Simulation summary

r²SCAN predicts that AgAlAu (space group No. 107) has an average atomic basin volume of silver from Bader analysis of 18.2 Å3, an average atomic basin volume of gold from Bader analysis of 22.9 Å3 and an average atomic basin volume of aluminum from Bader analysis of 8.1 Å3.
r2SCAN+U+rVV10 predicts that Cl$_{8}$MnTl$_{2}$U (space group No. 10) has a shortest Mn–Cl bond length of 2.37 Å, a shortest U–Cl bond length of 2.60 Å and a shortest Tl–Cl bond length of 3.09 Å.
r2SCAN+rVV10 predicts that CsBi3S5 (space group Pnma) has a mean energy of the filled sulfur 3p states measured from the valence band edge of -1.97 eV.
r2SCAN+rVV10 gives bismuth arsenide (space group No. 160) a per-atom electron population of the occupied Bi(6s) states of 1.9, an occupied Bi 6s band center relative to the Fermi level of -10.96 eV, a per-atom electron population of the occupied Bi(6p) states of 2.7, an occupied Bi 6p band center relative to the Fermi level of -3.58 eV, a per-atom electron population of the occupied As(4s) states of 1.8 and an occupied As 4s band center relative to the Fermi level of -10.68 eV.